Calculated properties

Within rev-vdW-DF2, the reaction MoH2(Cp)* → MoH2* + (Cp)* on Si-terminated Mo5Si3(110) (remark: the saddle has no imaginary mode on a rigid slab; the barrier may be far too high, as the path may not begin at the reactant's lowest pose) is found to have a TS Mo···C distance (bond cleavage) of 3.77 Å, a net Bader charge of the adsorbate at the transition state of -0.81 e and a zero-point energy correction to the forward activation energy of -0.09 eV.
Within rev-vdW-DF2, the reaction MoH2(cyclo[CCHCHCHCH])(Cp)* → MoH2(Cp)* + cyclo[CCHCHCHCH]* on Mo/Si-terminated tetragonal MoSi2(110) is found to have a TS Mo···C distance (bond cleavage) of 3.23 Å, a TS imaginary mode frequency with a frozen slab (absolute value) of 70 cm^-1, a net Bader charge of the adsorbate at the transition state of -1.57 e and a zero-point energy correction to the forward activation energy of -0.07 eV.
Within rev-vdW-DF2, the reaction MoCp(CO)(NO)* → Mo(CO)(NO)* + (Cp)* on Mo(111) (remark: DFT didn't follow the whole path) is found to have a TS Mo···C distance (bond cleavage) of 2.30 Å, a TS imaginary mode frequency with a frozen slab (absolute value) of 105 cm^-1, a net Bader charge of the adsorbate at the transition state of -2.29 e and a zero-point energy correction to the forward activation energy of -0.14 eV.